At the HSE level, LiWO$_3$F (C2/m, monoclinic) shows a computed least direct gap of 5.53 eV. At the r²SCAN level, Ba$_2$S$_3$ (I4$_1$md, tetragonal) shows a computed least direct gap of 1.87 eV.